First-principles data

When Re diffusing along the (10-11)[1-210] STGB of hcp Ru is calculated with DFT (PBEsol) (remark: the same calculation in r2SCAN missed its lab check), the migration barrier of the pair of substitutional Re and a vacancy on Ru sites (along [1-210]) is 2.07 eV and the migration barrier of the pair of substitutional Re and a vacancy on Ru sites (along [10-1-2]) is 2.63 eV.